Formula; Space group; Case; Theory; me* [m_0]; experiment
CuAlGeSe4; I-4; -; HSE06 with spin-orbit coupling where it matters; 0.55; -
KZn4AsP2; R3m; -; r2SCAN; 0.35; -
Zn2SiO4 (zinc orthosilicate); I-42m; -; r2SCAN; 0.38; -
CaZn2AsP; P3m1; -; r2SCAN; 0.33; -
α-mercuric sulfide; -; carriers: electrons; HSE06 with spin-orbit coupling where it matters; 0.48; HgS (zinc blende, F-43m): electron mass 0.05 m_e
ReAlSi; Cmcm; -; r2SCAN; 0.47; -
Bi2O2S; Pnnm; -; r²SCAN+D4; 0.23; -
Si12O23; P21; -; r2SCAN; 0.73; -
CaAl2P2; P63/mmc; -; r²SCAN+rVV10; 0.37; -
Li4CaN2; I41/amd; -; r²SCAN, without spin-orbit coupling; 0.34; -
Rb2CrSe2; Immm; -; r²SCAN+rVV10; 0.78; -
ZrSn2SeS5; P3m1; -; r²SCAN+rVV10; 0.61; -
BaLaCrS4; I4mm; -; r²SCAN+rVV10; 0.52; -
YOCl; R-3m; -; r2SCAN; 1.31; -
3R-ZrCl2; R3m; -; r²SCAN, without spin-orbit coupling; 0.78; -
SrCa2H6; P-3m1; -; r²SCAN+rVV10; 0.54; -